Calculated properties

Formula  Symmetry  Method  V/N [Å^3/atom]
Ti6AuSn  Pm-3  r²SCAN  17.1
MnRhAs2  Pmc21, #26  r²SCAN  15.9
CaSn2Se3  P-3m1, #164  r2SCAN+rVV10  26.9
ytterbium dioxide  C2/m, #12  r²SCAN  12.2
Pd6Zn2P  P-62m, #189  r²SCAN  14.5
MgRuBi  I4/mmm, #139  r²SCAN  20.7
AgMnPuO6  P-31c  r²SCAN  12.8
MnNi3Zn2  P4/mmm, #123  r²SCAN  11.8
Sr2NiPtO6  C2/m, #12  r2SCAN+U  12.2
Hf2Sb2S7  Imm2, #44  r2SCAN+rVV10  25.4
K2MgZr2Se6  C2/m, #12  r2SCAN+rVV10  27.6
potassium cyanide  Cc, #9  r²SCAN  22.5